Computed values

strontium copper gold germanide (Sr2Cu4AuGe3) (P-4m2) | r2SCAN meta-GGA | states at the Fermi level: 0.37 per eV per atom
Fe3Ni4Ir (C2/m) | r2SCAN meta-GGA | site moments (Ir): 0.73 μB